First-principles data

crystal	space group	method	density [g/cm³]	mean distance to the nearest neighbour [Å]	lattice constant a [Å]	lattice constant b [Å]	lattice constant c [Å]	β of the conventional cell [°]
SiGe3C6	Cm, #8	DFT-HSE06	5.040	1.750	15.70	3.078	4.514	106.1